First-principles data

We ran MACE-MPA-0 (machine-learned potential) on cubic Ag7Si (Fm-3m, #225) and found that its bulk elastic modulus is 82 GPa.

We ran PET-OMAD-S+D3(BJ) (machine-learned potential) on monoclinic Sr2TaNbF14 (Pm, #6) (+1.5% biaxial strain in the (001) plane) and found that its total energy per atom referenced to zero strain is 1.745 meV per atom and its average of the two in-plane principal stresses (tension taken as positive) is 1.406 GPa.

When Cs4TeHI (I4mm) is calculated with rev-vdW-DF2, the bulk elastic modulus is 12 GPa.

When cubic rubidium magnesium chloride (Pm-3m, #221) (-0.5% biaxial strain in the (110) plane) is calculated with r²SCAN, the lowest optical phonon frequency at Γ (imaginary shown as negative) is 73.34 cm-1, the mean clamped-ion dielectric constant is 2.715 and the direction-averaged n(0) is 1.648.

We ran DD-RSH-CAM on tetragonal LiCdPS4 (I-4, #82) (on the lattice of LiCdPSe4) and found that its computed E_g is 4.56 eV.

When cubic Mg6TiO8 (Fm-3m, #225) (+0.75% uniaxial strain along [001]) is calculated with PBEsol (remark: without LO-TO splitting), the highest phonon wavenumber at q = 0 (without LO–TO splitting) is 649 cm-1.

We ran PET-OMAD-S (machine-learned potential) on orthorhombic GaAl3N4 (Amm2, #38) (-0.5% biaxial strain in the (001) plane) and found that its directionally averaged lattice thermal conductivity κ_L at 300 K is 121.3 W m-1 K-1 and its lattice thermal conductivity (κ_xx + κ_yy + κ_zz)/3 at 300 K with one isotope per element is 126.8 W m-1 K-1.

We ran PBEsol on Al4P3Sb (R3m) (+2.4% uniaxial strain along [0001]) and found that its lowest optical phonon frequency at Γ (imaginary shown as negative) is 53.59 cm-1, its directionally averaged lattice thermal conductivity κ_L at 300 K is 22.86 W m-1 K-1, its phonon thermal conductivity perpendicular to the c-axis at 300 K is 29.82 W m-1 K-1 and its lattice thermal conductivity (κ_xx + κ_yy + κ_zz)/3 at 300 K with one isotope per element is 23.04 W m-1 K-1.